Ti_2/Ge(100)-p(2×2), clean, asymmetric dimers, most stable structure found, including reactions with the surface by r²SCAN+rVV10 (remark: it reacts with the surface, and a lower structure may well be missing) -> shortest Ti-Ti distance within the cluster 3.42 Å, shortest distance to a surface Ge atom 2.54 Å, net Bader charge on the cluster 2.58 e, net Hirshfeld spin moment on the cluster 0.0 μB, adhesion energy against the free cluster frozen in this shape (positive if bound) 8.95 eV
2-atom Ti cluster on bare C54-TiSi2(001), most stable structure found, including reactions with the surface by r²SCAN+rVV10 (remark: may include a change of the surface itself; it reacts with the surface, and a lower structure may well be missing; the thin slab distorts; the surface is metastable, as it has a lower form) -> shortest Ti-Ti distance within the cluster 2.94 Å, shortest distance to a surface Si atom 2.53 Å, net Bader charge on the cluster 2.05 e, net Hirshfeld spin moment on the cluster 0.7 μB, adhesion energy against the free cluster frozen in this shape (positive if bound) 10.43 eV